First-principles data

Q: What does HSE give for CaSc2Pt3 (P4/mmm)?
A: The density of states N(E) averaged over approximately EF ± 0.4 eV is 0.429 states/eV per atom.